Calculated properties

LAK on r2SCAN geometries predicts that a Ga atom (bonded to 4 O; 2.84 Å from the defect) at an O vacancy holding two H (charge +2; as one H on metal and a hydroxyl; the missing O was bonded to 1 In and 2 Ga; nearest metals Ga at 1.8 Å, Ga at 2.0 Å, In at 2.6 Å, In at 3.3 Å and In at 3.3 Å) in a-InGaO (In:Ga = 2:1) (remark: such values missed their lab check; a learned potential made the glass; includes a lasting rearrangement of the glass) has a ⁷¹Ga quadrupole coupling constant (C_Q) of 14.8 MHz.
LAK on r2SCAN geometries predicts that a Ga atom (bonded to 4 O; 3.77 Å from the defect) at an O vacancy (charge +2; the missing O was bonded to 2 Ga and 1 Zn; nearest metals Ga at 1.7 Å, Ga at 2.0 Å, Zn at 2.3 Å, Ga at 2.6 Å and Ga at 2.7 Å) in a-GaZnO (Ga:Zn = 1:1) (remark: such values missed their lab check; a learned potential made the glass) has a ⁷¹Ga quadrupole coupling constant (C_Q) of -20.8 MHz.
LAK on r2SCAN geometries gives a Ga atom (bonded to 4 O at 1.81 to 1.86 Å) in amorphous In-Ga-Zn oxide (In:Ga:Zn = 2:3:1) (defect-free, quenched sample 6) (remark: such values missed their lab check; a learned potential made the glass) a ⁷¹Ga quadrupole coupling constant (C_Q) of -11.1 MHz.
LAK on r2SCAN geometries predicts that a Ga atom (bonded to 4 O at 1.80 to 1.88 Å) (the higher in coupling of 2 such) in a-GaZnO (Ga:Zn = 2:1) (quenched, defect-free, sample ID 4) (remark: such values missed their lab check; a learned potential made the glass) has a ⁷¹Ga quadrupole coupling constant (C_Q) of 11.9 MHz.
DFT-r2SCAN gives a Ga atom (bonded to 5 O; 2.70 Å from the defect) at interstitial H (charge -1; as a hydroxyl; nearest metals Ga at 2.4 Å, Ga at 2.4 Å, Ga at 2.5 Å, Ga at 2.7 Å and In at 2.9 Å) in a-InGaO (In:Ga = 1:2) (remark: such values missed their lab check; a learned potential made the glass; metals trap two of the electrons, and in HSE06 such forms are almost never as stable as charge +1; includes a lasting rearrangement of the glass) a ⁷¹Ga quadrupole coupling constant (C_Q) of -13.3 MHz and an electric-field-gradient (EFG) asymmetry η of 0.35.
r2SCAN with semicore states predicts that a Ga atom (bonded to 6 O at 1.89 to 2.17 Å) in a-InGaO (In:Ga = 1:5) (quenched, defect-free, sample ID 3) (remark: such values missed their lab check; a learned potential made the glass) has a ⁷¹Ga quadrupole coupling constant (C_Q) of -18.2 MHz.
LAK on r2SCAN geometries gives a Ga atom (bonded to 5 O; 3.21 Å from the defect) at an O vacancy (charge +2; the missing O was bonded to 2 Ga and 1 Zn; nearest metals Zn at 2.1 Å, Ga at 2.4 Å, Ga at 2.6 Å, Ga at 2.9 Å and Ga at 3.2 Å) in a-GaZnO (Ga:Zn = 5:1) (remark: such values missed their lab check; a learned potential made the glass) a ⁷¹Ga quadrupole coupling constant (C_Q) of 13.0 MHz.
HSE06 on r2SCAN geometries gives a Ga atom (bonded to 4 O; 3.42 Å from the defect) at interstitial H (charge -1; as a hydroxyl; nearest metals Ga at 2.4 Å, Ga at 2.7 Å, Ga at 2.7 Å, Zn at 2.7 Å and Zn at 2.7 Å) in a-InGaZnO (In:Ga:Zn = 1:3:2) (remark: such values missed their lab check; a learned potential made the glass; metals trap two of the electrons, and in HSE06 such forms are almost never as stable as charge +1; includes a lasting rearrangement of the glass; the sign means little, as η is near 1) a ⁷¹Ga quadrupole coupling constant (C_Q) of -9.2 MHz.
DFT-r2SCAN predicts that a Ga atom (bonded to 5 O; 2.96 Å from the defect) at interstitial H (charge -1; as H on metal; nearest metals Ga at 1.6 Å, Ga at 2.8 Å, Ga at 2.9 Å, Ga at 3.0 Å and Ga at 3.2 Å) in amorphous Ga$_2$O$_3$ (a-Ga$_2$O$_3$) (remark: such values missed their lab check; a learned potential made the glass; usually not the lowest form at this charge) has a ⁷¹Ga quadrupole coupling constant (C_Q) of -14.7 MHz and an electric-field-gradient (EFG) asymmetry η of 0.75.
r2SCAN with semicore states predicts that a Ga atom (bonded to 4 O at 1.83 to 1.88 Å) in amorphous In-Ga-Zn oxide (In:Ga:Zn = 1:3:6) (defect-free, quenched sample 5) (remark: such values missed their lab check; a learned potential made the glass) has a ⁷¹Ga quadrupole coupling constant (C_Q) of -17.7 MHz.
HSE06 on r2SCAN geometries predicts that a Ga atom (bonded to 4 O; 3.46 Å from the defect) at an O vacancy with one H 3.9 Å away (charge -1; as H on metal; the missing O was bonded to 2 In and 1 Ga; the metals nearest to the vacant site are In at 1.6 Å, In at 2.0 Å, In at 2.9 Å, In at 3.5 Å and Ga at 3.5 Å) in low-density non-crystalline InGaZnO$_4$ (mass density 5.24 g/cm³) (remark: such values missed their lab check; a learned potential made the glass; metals trap two of the electrons, and in HSE06 such forms are almost never as stable as charge +1) has a ⁷¹Ga quadrupole coupling constant (C_Q) of 16.7 MHz.
DFT-r2SCAN gives a Ga atom (neighbours O at 1.80, 1.85, 1.87 and 1.93 Å; nearest metal In at 3.11 Å; 2.45 Å from the defect) at interstitial H (charge +1; as a hydroxyl; nearest metals Ga at 2.4 Å, Zn at 2.7 Å, In at 2.7 Å, Ga at 2.8 Å and In at 3.2 Å) in a-InGaZnO (In:Ga:Zn = 3:2:1) (remark: such values missed their lab check; a learned potential made the glass) a ⁷¹Ga quadrupole coupling constant (C_Q) of -21.6 MHz and an electric-field-gradient (EFG) asymmetry η of 0.76.
DFT-r2SCAN gives a Ga atom (bonded to 6 O; 3.46 Å from the defect) at an O vacancy holding one H (charge -1; as H on metal; the missing O was bonded to 2 Ga and 1 Zn; nearest metals Zn at 1.8 Å, Ga at 1.9 Å, Ga at 2.1 Å, Zn at 2.7 Å and Ga at 3.4 Å) in amorphous Ga-Zn oxide (Ga:Zn = 1:2) (remark: such values missed their lab check; a learned potential made the glass; metals trap two of the electrons, and in HSE06 such forms are almost never as stable as charge +1) a ⁷¹Ga quadrupole coupling constant (C_Q) of -14.8 MHz and an electric-field-gradient (EFG) asymmetry η of 0.60.
LAK on r2SCAN geometries gives a Ga atom (bonded to 4 O at 1.86 to 1.87 Å) in a-InGaZnO (In:Ga:Zn = 1:4:1) (quenched, defect-free, sample ID 4) (remark: such values missed their lab check; a learned potential made the glass) a ⁷¹Ga quadrupole coupling constant (C_Q) of 11.2 MHz.
LAK on r2SCAN geometries gives a Ga atom (bonded to 4 O; 1.98 Å from the defect) at an O vacancy (charge +2; the missing O was bonded to 3 Ga; nearest metals Ga at 2.0 Å, Ga at 2.2 Å, Ga at 2.3 Å, Ga at 3.2 Å and In at 3.5 Å) in a-InGaO (In:Ga = 1:1) (remark: such values missed their lab check; a learned potential made the glass) a ⁷¹Ga quadrupole coupling constant (C_Q) of 29.4 MHz.
DFT-r2SCAN gives a Ga atom (bonded to 4 O; 3.21 Å from the defect) at interstitial H (charge -1; as a hydroxyl; nearest metals In at 2.4 Å, In at 2.7 Å, In at 2.7 Å, In at 3.0 Å and Ga at 3.2 Å) in amorphous In-Ga-Zn oxide (In:Ga:Zn = 3:1:1) (remark: such values missed their lab check; a learned potential made the glass; the structure isn't a minimum in HSE06; it may ionize in a larger cell; metals trap two of the electrons, and in HSE06 such forms are almost never as stable as charge +1; the sign means little, as η is near 1) a ⁷¹Ga quadrupole coupling constant (C_Q) of -19.7 MHz and an electric-field-gradient (EFG) asymmetry η of 0.92.
LAK on r2SCAN geometries predicts that a Ga atom (bonded to 5 O at 1.83 to 2.26 Å) in a-InGaZnO (In:Ga:Zn = 1:2:1) (quenched, defect-free, sample ID 6) (remark: such values missed their lab check; a learned potential made the glass) has a ⁷¹Ga quadrupole coupling constant (C_Q) of -17.8 MHz.